Calculated properties

NbC(100) [Fm-3m]/HfZrO4(001) [P-1] [baddeleyite (001)] stack by r²SCAN+rVV10 (remark: this method failed a lab check: work of separation) -> W_sep 1.59 J/m²
CrN(100) [Fm-3m]/Ba3TiS5(001) [I4/mcm] stack by r²SCAN+rVV10 -> W_sep 0.67 J/m², minimum atom–atom distance between film and substrate 2.37 Å, interface dipole potential 0.93 eV
Mo(110) on Zr-ended Zr2SnC(0001) (211 MAX structure) by r²SCAN+rVV10 -> W_sep 4.39 J/m², Wad (capped at 2γ_metal) 4.39 J/m², wetting angle 72 deg, interfacial spacing d 2.55 Å
InSe(0001) [P-6m2]/Rb2HgO2(001) [I4/mmm] stack by r²SCAN+rVV10 -> W_sep 0.20 J/m², minimum atom–atom distance between film and substrate 3.51 Å, interface dipole potential 1.39 eV